DFT results

Cd₄ZnSe₄Te (R3m, rhombohedral), +2% [0001] uniaxial strain; DFT-PBE; energy difference ΔE with respect to the unstrained lattice: 2.009 meV/atom; axial stress under uniaxial loading (tensile positive): 1.161 GPa
PbZn4S5 (I4/mmm); PET-OMat-S (machine-learned potential) (remark: without LO-TO splitting); ω_max(Γ): 303 1/cm
Cd₂Zn₆S₇Se (P3m1, trigonal); PET-OMAD-S (machine-learned potential); elastic constant C44: 22.18 GPa; Hill-averaged Poisson ratio: 0.327; longitudinal sound speed in the polycrystalline material: 4.789 km s⁻¹; S-wave velocity of the polycrystalline material: 2.427 km s⁻¹; θ_D^el: 293.9 K
TaMo (Cmmm, orthorhombic), (100)-plane biaxial strain: +0.75%; EAM (force field); energy difference ΔE with respect to the unstrained lattice: 1.911 meV/atom; average in-plane stress (tensile positive): 2.449 GPa